* cyclo[CH2CH2CHCHCH] adsorbed on Al/Ir-terminated IrAl(110): optB88-vdW//rev-vdW-DF2 (remark: the same calculation in rev-vdW-DF2 missed its lab check) formation energy (reference species: CH4(g), H2(g)) 4.04 eV
* wurtzite gallium nitride, Si–N complex (Si_Ga–N_i), charge 0, atom: Si with 4 N at 1.66 to 1.79 Å, part of the defect: PBEsol ΔSCF on r2SCAN geometries (remark: such values missed their lab check; the frozen core may make Si's shifts 10 to 20% too large) Si 2p core-level shift with respect to Si_Ga in the +1 charge state -1.07 eV
* solid Mo(C10H16Si)(CO)3 (C10H16Si has SMILES Cc1ccc([Si](C)(C)C)cc1), hypothetical P21/c molecular crystal with 4 formula units in the primitive cell, packing taken from the Cr analog: rev-vdW-DF2 mean bond length ⟨d(Mo–C)⟩ 2.243 Å, closest intermolecular O···H contact 2.44 Å, closest intermolecular C···H contact 2.77 Å, closest intermolecular O···C contact 3.15 Å, closest intermolecular Mo···O contact 4.03 Å
* extra Se atom at an interstitial site inside free-standing monolayer GaSe: rev-vdW-DF2 (remark: not checked against measurements) uncharged defect formation energy with solid selenium as the reservoir 0.67 eV, formation energy of the neutral defect under Ga-rich conditions 1.72 eV, formation energy of the neutral defect under Se-rich conditions 0.67 eV
* amorphous In-Ga-Zn oxide (In:Ga:Zn = 5:1:3), O atom (bonded to 4 In; 3.91 Å from the defect) at an O vacancy holding two H (charge 0; as two H on metals; the missing O was bonded to 3 In and 1 Ga; nearest metals Ga at 1.9 Å, In at 2.3 Å, In at 2.3 Å, In at 2.4 Å and In at 3.5 Å): HSE06 on r2SCAN geometries (remark: such values missed their lab check; a learned potential made the glass) oxygen-17 quadrupolar coupling C_Q 2.57 MHz
* vapor-phase ligand metathesis of HfI4 with AlH3 giving HfHI3 and AlH2I: collision-limit rate theory on r2SCAN-D4//ωB97X-D3(BJ) (remark: not checked against measurements; no saddle was found, and the real rate may be far lower) log10 rate constant (upper bound, cm3 molecule-1 s-1, 100 °C, high-P limit) -13.0, log10 rate constant (upper bound, cm3 molecule-1 s-1, 200 °C, high-P limit) -11.8, log10 rate constant (upper bound, cm3 molecule-1 s-1, 300 °C, high-P limit) -10.9, log10 rate constant (upper bound, cm3 molecule-1 s-1, 400 °C, high-P limit) -10.3
* clean Mo(110) surface, reaction C4H10N* → C4H9N + H* at a full inhibitor layer of butylamine (bound by BuNH2 → C4H10N* + ½ H2; 5.9 per nm²), surface cell area 1.54 nm²: transition-state theory on r2SCAN+rVV10 (remark: this method missed its lab check on layers' densities and losses; a lower path may exist) Arrhenius Ea,fwd at 250 °C 0.80 eV, log₁₀(Af/s⁻¹) at 250 °C 13.3, log10(kf/s⁻¹) at 250 °C 5.6, log10(k_rev/s⁻¹) at 250 °C 1.4
* H-free amorphous silicon oxycarbide with 9 at.% C (Si42C10O64 model), reaction Si-O + HF → Si-F + H-O of one molecule with one Si-O bond, site selected for a low-energy activated complex, Si–O distance 1.7 Å, first shell of 3 O and 1 C for the attacked Si and 2 Si for the leaving O, Si–O–Si = 125°: r2SCAN on r2SCAN+rVV10 geometries (remark: not checked against measurements; the glass is a bond-switching model) insertion energy of the intact molecule from the gas phase to a site beside the bond in the empty glass -0.29 eV
* amorphous Ga-Zn oxide (Ga:Zn = 1:1), O atom (bonded to 2 Ga and 1 Zn; 3.61 Å from the defect) at interstitial H (charge +1; as a hydroxyl; nearest metals Ga at 2.4 Å, Ga at 2.6 Å, Zn at 2.6 Å, Zn at 2.6 Å and Zn at 2.6 Å): LAK on r2SCAN geometries (remark: such values missed their lab check; a learned potential made the glass; includes a lasting rearrangement of the glass) oxygen-17 quadrupolar coupling C_Q 5.19 MHz
* regular O atom near the interface of amorphous Al2O3 on bixbyite In2O3(001), 3.1 Å into the amorphous Al2O3 from interface 2, total charge +1, reaction: O-H → H on another O, sought towards the channel's middle: hybrid DFT (HSE06) (remark: one path at one site in one model; may include a change elsewhere in the stack; the products have a lower arrangement; not checked against measurements) reverse activation energy 0.66 eV, total-energy change from initial to final state -0.03 eV
* monoclinic zirconium dioxide [P21/c], substitutional Ga impurity at the Zr site, charge state -1, free-carrier scattering neglected, directionally averaged: HSE06 (partly with r2SCAN force constants) + T-matrix and Boltzmann transport (remark: the same calculation in r2SCAN missed its lab check on dopants that give free carriers; the defect's scattering is probably a little low; the host's anharmonic force constants fit less well than usual) κL at room temperature with 1 × 10¹⁷ defects/cm³ 11.1 W/(m·K), lattice thermal conductivity at room temperature for a defect concentration of 1 × 10¹⁸ cm⁻³ 11.1 W/(m·K), lattice thermal conductivity κl (300 K, 1e19 defects/cm³) 10.9 W/(m·K), 300 K lattice thermal conductivity at a defect density of 1E20 cm-3 9.54 W/(m·K), phonon thermal conductivity at room temperature and a defect density of 1 × 10²¹ cm⁻³ 5.87 W/(m·K)
* amorphous indium gallium zinc oxide with an atomic ratio of In:Ga:Zn = 2:2:1, O atom (bonded to 2 In and 1 Zn at 1.91 to 2.07 Å), quenched sample no. 5, free of defects: LAK on r2SCAN geometries (remark: such values missed their lab check; a learned potential made the glass; the sign means little, as η is near 1) oxygen-17 quadrupolar coupling C_Q 3.72 MHz
* Σ3 (112)[1-10] symmetric tilt grain boundary in CsCl-type RhAl: DFT (r2SCAN) (remark: not checked against measurements) grain boundary energy (γgb) 0.646 J m-2, excess volume per unit area 0.18 Å
* the aqueous cleavage of the In-O bond of In(OH)F(H2O)-OIn(OH)2(H2O) (a cluster model of In2O3) by acid hydrolysis with H3O⁺, 3 further explicit waters, etchant at 1 mol/L, hydrolysis: r2SCAN-D4/SMD//B3LYP-D4 (remark: this method missed its lab check; the metal has fewer neighbors than in many solids, so may react far more easily than its film; the metal may hold too few waters; ωB97M-V's barriers on metals are below measured ones; forms with a further bridge, which can be much lower, were left out) largest free energy barrier at 25 °C measured from the reactants or any preceding minimum 51.4 kJ/mol, log₁₀(k_TST/s⁻¹) per bond (25 °C, [etchant] = 1 M) 3.8
* La_Zr defect in an MIM stack of orthorhombic Hf0.5Zr0.5O2 between W(001) electrodes, o-phase Hf0.5Zr0.5O2, distance to outer electrode plane 8.1 Å (interface 2), site CN = 7 (O), 7.5×10¹³ cm⁻²: LAK (remark: one site in one model) formal charge state of the defect at the electrode's EF -1 e, defect-induced gain in Bader electrons of the electrode -0.26, Bader partial charge of La 2.19 e
* TaSi2 [P6222], dissolved W, rich limits set by the pure elements or spontaneous vacancies, ignoring other compounds: RPBE on r2SCAN geometries (remark: not checked against measurements) activation energy for interstitial diffusion at equilibrium under Ta-rich conditions, referenced to the most stable site 5.80 eV, activation energy for interstitial diffusion at equilibrium under Si-rich conditions, referenced to the most stable site 7.13 eV
* freestanding HfO2 membrane with (101) faces and 8 cation layers, derived from the polar oIII polymorph (Pca2_1), polar along c, each face carrying 4 H2O per 36 Å² surface cell: one-shot HSE06 on r2SCAN+rVV10 orbitals and geometries (remark: this method missed its lab check; it may have no barrier to the lower form; some molecules are loosely bound and turn easily; sensitive to the arrangement of H; only metastable; the k-mesh can miss a band edge) E_vac − E_VBM(bulk) at the positive polar surface 6.23 eV, ionization energy from the bulk VBM at the negative polar surface 8.47 eV
* reaction CrF4(g) + e⁻ → CrF3⁺(g) + F(g) + 2e⁻: r2SCAN-D4//ωB97X-D3(BJ) (remark: not checked against measurements) reaction threshold energy from thermochemistry at 0 K 15.20 eV
* a-InGaZnO4 at a low density of 4.75 g/cm³, O atom (bonded to 2 In and 1 Ga at 1.91 to 2.14 Å), quenched sample no. 2, free of defects: r2SCAN with semicore states (remark: such values missed their lab check; a learned potential made the glass) oxygen-17 quadrupolar coupling C_Q 4.20 MHz
* 0.25 ML O(hcp)/Ru(0001) in the (2×2) phase, reaction MoO2Cl2 → MoO2Cl* + Cl* (dissociative adsorption), 1.01 nm² supercell: transition-state theory on r2SCAN+rVV10 (remark: this method missed its lab check on barriers; a barrierless path may exist; the path was followed in a higher electronic state) log k (base 10, s⁻¹) referenced to the adsorbed state, T = 100 °C 7.8, log k (base 10, s⁻¹) referenced to the adsorbed state, T = 200 °C 8.9, log k (base 10, s⁻¹) referenced to the adsorbed state, T = 300 °C 9.6, log k (base 10, s⁻¹) referenced to the adsorbed state, T = 400 °C 10.1
* methyl-terminated amorphous SiO2 with residual OH (2.8 Si-CH3 and 1.4 OH per nm²), a model of SiOCH, reaction O-H* + benzaldehyde → O-(benzaldehyde·H)*, surface cell area 1.45 nm²: optB88-vdW//r2SCAN+rVV10 (remark: not checked against measurements; one patch of a glass that a learned potential made; the slab may have a lower form) final-state energy with products adsorbed, relative to reactants at infinite separation -0.65 eV
* Si0.5Ge0.5(100)-(2×1), with one H on each dimer atom, etch step (*Ge)2(*SiH)GeH + HF(g) → (*Ge)2(*SiH)GeF + H2(g) (HF replacing H), 1.22 nm² cell: ωB97M-V//r2SCAN+rVV10 (remark: r2SCAN+rVV10 missed its lab check on barriers; a lower path may exist; one random arrangement of the alloy) ΔE‡ relative to the adsorbed state 1.69 eV, ETS relative to the separated reactants 1.47 eV, transition-state energy relative to the adsorbed products 1.82 eV, overall activation energy with desorption included, taken as the largest climb from any state to a later one 1.69 eV
* wet-etch step in which NH3 in water breaks the Si-O bond of the SiO2 cluster model SiF3-OSi(OH)3, associative pathway, 3 additional explicit waters, etchant concentration 1 mol/L: ωB97M-V/C-PCM//B3LYP-D4 (remark: this method missed its lab check; in ωB97M-V/SMD it lies below a neighboring minimum, so is no barrier from that side) G(TS3, 2 H transfers) − ΣG(isolated reactants) at 25 °C 19.0 kJ/mol, ΔG(TS4) vs. separated reactants (H transfer, 25 °C) 12.8 kJ/mol
* amorphous oxide of In and Zn in the atomic ratio 1:1, O atom (bonded to 4 Zn at 1.89 to 2.04 Å), quenched sample no. 4, free of defects: LAK on r2SCAN geometries (remark: such values missed their lab check; a learned potential made the glass) oxygen-17 quadrupolar coupling C_Q -2.41 MHz
* GaN (P63mc) with Si on 1.39% of the Ga sites (6.1×10²⁰ cm⁻³), periodic array of neutral dopants, at the undoped r2SCAN lattice, no spin-orbit coupling: LAK on r2SCAN geometries (remark: not checked against measurements) ΔE_VBM (doped minus undoped, host cores aligned) -0.034 eV, remaining spectral weight at the top of the valence band 98 %, Si-projected weight of the valence-band edge 0.1 %, ΔE_CBM (doped minus undoped, host cores aligned) -0.038 eV, retained spectral weight at the conduction band minimum (CBM) 99 %, Si share of the CB edge 0.4 %
* NbAl3 [I4/mmm], F trapped at a vacancy of Nb, F next to 2 Al: DFT (r2SCAN) (remark: not checked against measurements) binding energy of interstitial fluorine to the vacancy excluding ZPE (positive for attraction) 2.38 eV, ZPE-corrected binding energy of interstitial fluorine to the vacancy (positive for attraction) 2.41 eV
* the gas-phase dissociative ionization e⁻ + BCl2(O2CH) → BCl2 + O2CH⁺ (rearranged) + 2 e⁻: PBE0-D3(BJ)//ωB97X-D3(BJ) (remark: not checked against measurements) reaction threshold energy from thermochemistry at 0 K 13.00 eV
* wurtzite AlN alloyed with Ca and Hf at 16.7% and 16.7% of the cation sites, respectively, σ = 0, Al32Ca8Hf8N48 SQS (one configuration), homogeneous P reversal, wurtzite → h-BN-like → inverted wurtzite: DFT (PBEsol) (remark: the same calculation in r2SCAN+rVV10 missed its lab check; real films switch at far lower fields) Ec (intrinsic, max. path slope, forward) 16.3 MV/cm, Ec (intrinsic, max. path slope, backward) 15.3 MV/cm
* surface-bound CO on the (211) facet of rhodium, supercell area of 1.07 nm²: r2SCAN+rVV10//rev-vdW-DF2 (remark: the slab's lower magnetic state isn't used) average binding energy per adsorbate at 14.1 per nm², with negative meaning bound -1.83 eV, average binding energy per adsorbate at 15.0 per nm², with negative meaning bound -1.70 eV
* isolated neutral Li–Sc diatomic system, ΔE = E_pair − ΣE_atom, lowest electronic state identified: scalar-relativistic r2SCAN (remark: not checked against measurements) potential energy of interaction with the atoms 0.3 Å apart 681.8 eV, potential energy of interaction with the atoms 0.35 Å apart 473.5 eV, potential energy of interaction with the atoms 0.4 Å apart 338.3 eV, potential energy of interaction with the atoms 0.45 Å apart 248.8 eV, potential energy of interaction with the atoms 0.5 Å apart 188.5 eV, potential energy of interaction with the atoms 0.6 Å apart 116.1 eV
* aluminum arsenide [F-43m], Ge_Al at the (111) intrinsic stacking fault, charge state +1: PBEsol on r2SCAN geometries (remark: not checked against measurements) dopant segregation energy at the site closest to the fault plane, taken from the side of the polar fault with the lower dopant energy, negative values meaning segregation is favored 0.040 eV, dopant segregation energy at the most favorable site near the fault, taken from the side of the polar fault with the lower dopant energy, negative values meaning segregation is favored 0.016 eV
* 2H-WSe2 (P63/mmc) substitutionally doped with arsenic to 3.2×10²⁰ cm⁻³ (1% of the selenium sites), periodically doped bulk layered solid, neutral dopants, cell held at the pristine r2SCAN+rVV10 size and shape, no spin-orbit interaction: TASK on r2SCAN+rVV10 geometries (remark: not checked against measurements; the sampled k-points may miss some valleys) EV − EF 0.185 eV, conduction band edge energy measured from the Fermi level 1.545 eV